formula & space group & case & functional & remark & result \\
\hline
YScCuAg & F-43m & - & PET-OMat-S (machine-learned potential) & without LO-TO splitting & ω$_{max}$(Γ) 180 cm⁻¹ \\
Cd$_3$Mg$_3$SeTe$_5$ & #156 & - & PBEsol+D3 & - & enthalpy of formation -0.56 eV atom⁻¹ \\
Ga$_2$Ca$_3$O$_6$ & #139 & 9 GPa & DFT (r2SCAN) & - & cell volume per atom 11.5 Å³/atom \\
CsNaOsO4 & I-4 & -1% biaxial strain in the (100) plane & DFT (PBEsol) & - & cell volume per atom 22.7 Å³/atom \\
AlGa$_4$BN$_6$ & #146 & +1% axial strain in the [0001] direction & hybrid DFT (HSE06) & - & calculated minimum direct band gap 3.970 eV \\
Al$_2$MnS$_2$Se$_2$ & #1 & - & hybrid DFT (HSE06) & without LO-TO splitting & ω$_{max}$(Γ) 431 cm⁻¹ \\
HfCaN$_2$ & #122 & - & HSE06+BSE & - & binding energy of the lowest Q = 0 exciton 0.424 eV; lowest dipole-allowed exciton energy 3.257 eV; index of refraction n at a wavelength of 589 nm accounting for electron-hole attraction 2.546 \\
CuTi & #51 & - & DFT (LDA) & - & calculated band gap 0.00 eV \\
Pb$_3$GeSSe$_3$ & #8 & in the unit cell of Pb$_3$SnSSe$_3$ & RS-DDH+SOC & - & calculated band gap 0.68 eV \\
Cs$_2$Rb$_2$OBr$_2$ & #139 & - & DFT (PBEsol) & - & compression modulus 14 GPa \\
Al$_3$AuLa & #107 & - & DFT (r2SCAN) & - & mean density of states in a window of roughly ±0.2 eV centred on E$_F$ 0.238 states/eV per atom; Drude plasma energy ħω_p averaged over directions 4.189 eV; intraband plasma energy for polarisation parallel to the basal plane 4.282 eV; Drude plasma frequency for light polarized along c 3.997 eV; direction-averaged ρλ 22.40 10⁻¹⁶ Ω m²; ρλ perpendicular to the c-axis 21.98 10⁻¹⁶ Ω m² \\
ZnCd$_4$S$_4$Se & #160 & (0001) plane strained biaxially by +2.4% & DFT (PBEsol) & doubtful & static k value 10.6 \\
InAuGe & #216 & - & PET-OMAD-S (machine-learned potential) & - & cell volume per atom 21.8 Å³/atom \\
La$_4$N$_2$S$_3$ & #15 & uniaxially strained by +3% along [010], zero transverse strain & DFT (r2SCAN) & - & average nearest-neighbor distance 2.560 angstrom; shortest N–neighbor distance in the first coordination shell 2.343 angstrom; longest N–X distance (X = first-shell neighbor) 2.431 angstrom \\
Cu$_3$Ir$_2$Pt & #187 & - & DFT (PBEsol) & - & mean density of states in a window of roughly ±0.2 eV centred on E$_F$ 1.086 states/eV per atom \\
ZnAu$_2$Sc$_2$Al$_3$ & #115 & - & DFT (PBEsol) & - & lowest Γ-point phonon frequency excluding acoustic modes (imaginary reported as negative) 61.23 cm⁻¹ \\
rutile IrO$_2$ & - & -2% axial strain in the [110] direction & DFT (r2SCAN) & - & EPC constant λ 0.163; electron mean free path at 300 K 16.24 nm \\
CoCuIn3 & P3m1 & +2% biaxial strain in the (11-20) plane & hybrid DFT (HSE06) & - & mean density of states in a window of roughly ±0.2 eV centred on E$_F$ 0.301 states/eV per atom \\
ZnBaOPo & #186 & - & DFT (r2SCAN) & doubtful: two programs disagree under PBEsol & average electronic part of the relative permittivity 6.536; mean long-wavelength refractive index 2.557 \\
SrLuPt2Ga2 & P-3m1 & - & AM05 & - & mean density of states in a window of roughly ±0.2 eV centred on E$_F$ 0.525 states/eV per atom \\
Co$_2$SrGeP & #107 & - & DFT (r2SCAN) & - & cell volume per atom 17.1 Å³/atom \\
Zr$_2$Hf & #191 & - & DFT (LDA) & - & mean density of states in a window of roughly ±0.2 eV centred on E$_F$ 0.787 states/eV per atom; mean carrier speed at the Fermi energy 3.825 10⁵ m/s; Drude plasma energy ħω_p averaged over directions 4.274 eV; intraband plasma energy for polarisation parallel to the basal plane 4.164 eV; Drude plasma frequency for light polarized along c 4.488 eV; direction-averaged ρλ 13.21 10⁻¹⁶ Ω m² \\
FeCo$_4$Sc$_5$ & #123 & - & r2SCAN+rVV10 & - & cell volume per atom 15.7 Å³/atom \\
MgLu2CoO6 & R-3 & - & DFT (PBEsol) & - & mean density of states in a window of roughly ±0.2 eV centred on E$_F$ 0.501 states/eV per atom; degree of spin polarisation around E$_F$ -98.87 %; maximum site-projected spin moment 0.731 μB \\
WTiRu6 & P-6m2 & - & r2SCAN+D3(BJ)+SOC & - & mean density of states in a window of roughly ±0.2 eV centred on E$_F$ 1.137 states/eV per atom \\
sphalerite (ZnS) & - & +2% axial strain in the [001] direction & PET-MAD-S 1.6 (machine-learned potential) & - & total energy per atom referenced to zero strain 1.545 meV/atom; uniaxial stress σ (positive in tension) 1.252 GPa \\
TaNb6Ag & Pm-3 & - & BEEF-vdW & doubtful: the average over energy may be far from the value at the Fermi level itself, and can even change the other way & mean density of states in a window of roughly ±0.2 eV centred on E$_F$ 1.416 states/eV per atom \\
NiPtCu8 & P4/m & +1.6% biaxial strain in the (001) plane & GAM & - & total energy per atom referenced to zero strain 2.084 meV/atom; direction-averaged in-plane stress σ$_{ip}$ (positive for tension) 1.606 GPa \\
Ag$_5$Si & #189 & - & hybrid DFT (HSE06) & - & mean density of states in a window of roughly ±0.2 eV centred on E$_F$ 0.279 states/eV per atom \\
OsRuFe2P8 & C2/m & +1% uniaxial strain along [001] & r2SCAN0 & - & calculated band gap 2.40 eV \\
Ga$_3$IrFeTi$_3$ & #174 & - & hybrid DFT (HSE06) & - & calculated band gap 0.00 eV \\
Ba2Sb2Se5 & P21/c & - & TASK & - & hole conductivity effective mass (directional harmonic mean) 0.673 m0 \\